Computed values

According to r²SCAN, a random alloy of Cr0.5Nb0.5 in Im-3m, #229 has an average magnitude of the local Nb spin moment (atomic spheres) of 0.28 μ_B and an average magnitude of the local Cr spin moment (atomic spheres) of 2.32 μ_B.